{"compound": "(221̄)-oriented Ca₆Bi₃O surface", "space_group": "Cc, #9", "method": "r2SCAN+rVV10", "surface formation energy [J m-2]": 0.55}
{"compound": "(213)-oriented SrRuO₄ surface", "space_group": "I4₁/a, #88", "method": "r2SCAN", "surface formation energy [J m-2]": 0.59}
{"compound": "(010)-oriented ZnAlON surface", "space_group": "Pca2₁, #29", "method": "r2SCAN", "surface formation energy [J m-2]": 1.13}
{"compound": "(111̄)-oriented NiPdSi₂ surface", "space_group": "P2₁/m, #11", "system": "no spin", "method": "r2SCAN", "surface formation energy [J m-2]": 1.50}
{"compound": "(201)-oriented Ti₄TaOs surface", "space_group": "C2/m, #12", "method": "r2SCAN", "surface formation energy [J m-2]": 2.41}
{"compound": "(001)-oriented Cd₁₁In surface", "space_group": "I4₁/amd, #141", "method": "r2SCAN", "surface formation energy [J m-2]": 0.50}
{"compound": "(101)-oriented Fe₄AlSi₃ surface", "space_group": "P4/mmm, #123", "system": "no spin", "method": "r2SCAN", "surface formation energy [J m-2]": 2.89}
{"compound": "(001)-oriented Pt₈Ga₂As surface", "space_group": "P4/mmm, #123", "method": "r2SCAN", "surface formation energy [J m-2]": 1.16}
{"compound": "(110)-oriented Tl₂PbZrSe₄ surface", "space_group": "C2/c, #15", "method": "r2SCAN", "surface formation energy [J m-2]": 0.27}
{"compound": "(131)-oriented Y₃VO₆ surface", "space_group": "Cmc2₁, #36", "method": "r2SCAN", "remark": "may be polar", "surface formation energy [J m-2]": 1.21}
{"compound": "(210)-oriented MnFeCo₂ surface", "space_group": "Fm3̄m, #225", "method": "r2SCAN", "surface formation energy [J m-2]": 2.68}
{"compound": "Ge5Te6", "space_group": "C2/m", "system": "(10-1) surface", "method": "r2SCAN+D4", "surface formation energy [J m-2]": 0.29}
{"compound": "(221)-oriented La₃SnS₆ surface", "space_group": "Cmc2₁, #36", "method": "r2SCAN+rVV10", "surface formation energy [J m-2]": 0.60}
{"compound": "In2GeTe4", "space_group": "I-4", "system": "(101) surface", "method": "r2SCAN+rVV10", "surface formation energy [J m-2]": 0.26}
{"compound": "As2SO6", "space_group": "P21212", "system": "(001) surface", "method": "r2SCAN+rVV10", "surface formation energy [J m-2]": 0.19}
{"compound": "(113)-oriented Pd₃Cu₁₃ surface", "space_group": "P4/mmm, #123", "method": "r2SCAN", "surface formation energy [J m-2]": 1.64}
{"compound": "La3GaO", "space_group": "Pm-3m", "system": "(110) surface", "method": "r2SCAN+rVV10", "surface formation energy [J m-2]": 1.15}
{"compound": "(312)-oriented Ti₆InBi surface", "space_group": "Pm3̄, #200", "method": "r2SCAN", "surface formation energy [J m-2]": 1.68}
{"compound": "(112̄3)-oriented CdAl₄Sb₄S surface", "space_group": "R3m, #160", "method": "r2SCAN", "remark": "may be polar", "surface formation energy [J m-2]": 0.69}
{"compound": "(101̄0)-oriented Zr₃Co₂In₃ surface", "space_group": "P6̄2m, #189", "method": "r2SCAN", "surface formation energy [J m-2]": 1.51}
{"compound": "(101)-oriented Sr₃GeO₅ surface", "space_group": "P4/ncc, #130", "method": "r2SCAN", "surface formation energy [J m-2]": 0.93}
{"compound": "(101)-oriented MgHgGe₂P₄ surface", "space_group": "I4̄, #82", "method": "r2SCAN", "surface formation energy [J m-2]": 0.81}
{"compound": "B2 TiAl", "space_group": "Pm-3m", "system": "(100) surface", "method": "r2SCAN", "surface formation energy [J m-2]": 1.93}
{"compound": "(111)-oriented ordered InSb₀.₈₇₅As₀.₁₂₅ surface", "space_group": "F4̄3m, #216", "method": "r2SCAN", "surface formation energy [J m-2]": 0.55}
{"compound": "BaCu₂SnSe₄ (copper barium tin selenide)", "space_group": "Ama2, #40", "system": "(011) slab", "method": "r2SCAN+rVV10", "remark": "may be polar", "surface formation energy [J m-2]": 0.53}
{"compound": "(100)-oriented TlAgS surface", "space_group": "Pnma, #62", "method": "r2SCAN", "surface formation energy [J m-2]": 0.22}
{"compound": "(201̄)-oriented Th₂Mo₂C₃ surface", "space_group": "C2/m, #12", "method": "r2SCAN", "surface formation energy [J m-2]": 1.99}
{"compound": "(110)-oriented Ba₂HfTiO₆ surface", "space_group": "P4mm, #99", "method": "r2SCAN", "surface formation energy [J m-2]": 1.18}
{"compound": "(101̄2)-oriented Sc₂AsSe surface", "space_group": "P6₃/mmc, #194", "method": "r2SCAN", "surface formation energy [J m-2]": 1.10}
{"compound": "(212)-oriented Co₁₃Ir₂ surface", "space_group": "P1̄, #2", "method": "r2SCAN", "surface formation energy [J m-2]": 2.28}
{"compound": "(201)-oriented Sc₄Bi₃Se surface", "space_group": "Cmmm, #65", "method": "r2SCAN", "surface formation energy [J m-2]": 0.43}
{"compound": "Fe13Ge2", "space_group": "P-1", "system": "(212) surface", "method": "r2SCAN", "surface formation energy [J m-2]": 2.15}